PBEsol gives S substituting for I in H6AlO4I in C2/c (1 in 4) a net magnetic moment of the simulation cell (spin only) of 1 Bohr magnetons and a highest spin magnetic moment among all atomic sites of 0.536 Bohr magnetons.
r²SCAN predicts that As substituting for S (site 1 of 4) in CsCrP2S7 in C2 (1 in 28) (remark: doubtful) has a net magnetic moment of the simulation cell (spin only) of 11 Bohr magnetons.
PBEsol predicts that a neutral Cd vacancy (site 3 of 3) in Cd3HgTe4 in P3m1 (32-atom cell) (remark: doubtful) has a net magnetic moment of the simulation cell (spin only) of 0.488 Bohr magnetons and a highest spin magnetic moment among all atomic sites of 0.061 Bohr magnetons.
r²SCAN+rVV10 predicts that a neutral H_i center in orthorhombic Ba2MnS3 in #62 (48 atoms per supercell) (remark: not the ground state) has a net magnetic moment of the simulation cell (spin only) of 39 Bohr magnetons and a highest spin magnetic moment among all atomic sites of 4.275 Bohr magnetons.